Crystal & Space group & Case & Functional & Result \\
\hline
K3Cu3As2 & R-3m & temperature: 300 & HSE06 & lattice thermal conductivity in its best direction at 300 K by the Boltzmann equation in HSE06 0.86 W/(m K); mean lattice thermal conductivity with one isotope of each element at 300 K by the Boltzmann equation in HSE06 0.82 W/(m K); share of the heat-carrying phonons' scattering that is by four-phonon collisions at 300 K by the Boltzmann equation in HSE06 19.8 %; free path beyond which half of the heat is carried at 300 K by the Boltzmann equation in HSE06 10.1 nm; lattice thermal conductivity along a at 300 K by the Boltzmann equation in HSE06 0.86 W/(m K); lattice thermal conductivity along b at 300 K by the Boltzmann equation in HSE06 0.86 W/(m K) \\
Y6MoO12 & R-3 & - & HSE06 & calculated least direct gap 3.91 eV; calculated band gap with spin-orbit coupling 3.83 eV; density 5.36 g/cm³; energy above competing phases 5 meV/atom \\
Pt$_4$HoB(0001) & P6/mmm, No. 191 & - & r2SCAN & surface energy 1.59 J/m² \\
rock-salt BaTe & Fm-3m & - & HSE06 & lattice thermal conductivity along a at 300 K by the Boltzmann equation in HSE06 7.39 W/(m K); lattice thermal conductivity along b at 300 K by the Boltzmann equation in HSE06 7.39 W/(m K); lattice thermal conductivity along c at 300 K by the Boltzmann equation in HSE06 7.39 W/(m K); free path beyond which half of the heat is carried at 300 K by the Boltzmann equation in HSE06 34.1 nm; mean lattice thermal conductivity with one isotope of each element at 300 K by the Boltzmann equation in HSE06 7.57 W/(m K); share of the heat-carrying phonons' scattering that is by four-phonon collisions at 300 K by the Boltzmann equation in HSE06 22.5 % \\